Calculated properties

Compound & System & Theory & Remark & Base-10 logarithm of the forward reaction rate constant in s⁻¹ at 200 °C & Base-10 logarithm of the forward reaction rate constant in s⁻¹ at 300 °C & Base-10 logarithm of the forward reaction rate constant in s⁻¹ at 400 °C \\
\hline
H$_{2}$* → 2 H* on Al/Ir-terminated IrAl(110) at 4.9 I nm⁻² precoverage & lateral cell area: 1.02 nm² & harmonic transition-state theory on RPBE//rev-vdW-DF2 & it may split as it lands & -2.6 & -0.4 & 1.2 \\